[BEEF-vdW] Cu2CdSnSe3Te (Cm): compression modulus = 45 GPa
[DFT-PBEsol] SrCu2GeP (I4mm): compression modulus = 90 GPa
[PET-OMat-S (machine-learned potential)] Sr3CaAu4P4 (C2/m): compression modulus = 65 GPa
[PET-OMAD-S (machine-learned potential)] Ti4Nb3 (R-3m) (remark: doubtful: it relaxed to a cell whose proportions differ from the given one's by over 8%): compression modulus = 115 GPa
[DFT-PBEsol] Cd3Mg2SeTe4 (R3m): compression modulus = 41 GPa
[DFT-PBEsol] Rb4Li2BiSb (Amm2): compression modulus = 13 GPa
[DFT-HSE06] HfTiHg (P4/nmm): compression modulus = 106 GPa
[EAM (force field)] Ta3W2Co (P4/mmm): compression modulus = 199 GPa
[PET-OMAD-S (machine-learned potential)] Al4AsSb3 (P3m1): compression modulus = 54 GPa
[DFT-PBEsol] Mo2Al3 (P4/m): compression modulus = 163 GPa
[PET-OMAD-S (machine-learned potential)] LaY3 (Pm-3m): compression modulus = 33 GPa
[DFT (LDA)] KSrIrH6 (F-43m): compression modulus = 41 GPa
[DFT-PBEsol] K2HgTe (Fm-3m): compression modulus = 17 GPa
[DFT-HSE06] Ba2Pt3 (P-3m1): compression modulus = 33 GPa
[r²SCAN+D3(BJ)] TlInH2S2 (P-1): compression modulus = 12 GPa
[DFT-PBEsol] HfRuPdGa (I-4m2): compression modulus = 197 GPa
[SevenNet-l3i5 (machine-learned potential)] HfTi3Zn4 (I4/mmm) (remark: doubtful: it relaxed to a cell whose proportions differ from the given one's by over 8%): compression modulus = 111 GPa
[DFT-HSE06] YNiSb (P63/mmc): compression modulus = 97 GPa
[rev-vdW-DF2] K2PtSeS (C2/c): compression modulus = 35 GPa
[SevenNet-l3i5 (machine-learned potential)] HfAu2In (P4/mmm) (remark: doubtful: it relaxed to a cell whose proportions differ from the given one's by over 8%): compression modulus = 100 GPa
[SevenNet-0 (machine-learned potential)] TiMoRuPt (Ama2) (remark: doubtful: the cell is unstable against strain in DFT): compression modulus = 234 GPa
[DFT-PBEsol] In2GaAs2P (Cm): compression modulus = 63 GPa
[PET-OMat-S (machine-learned potential)] Pt4Al3Ga (Im-3m): compression modulus = 177 GPa
[MACE-MPA-0+D3(BJ) (machine-learned potential)] AgCoSeS (Cm): compression modulus = 68 GPa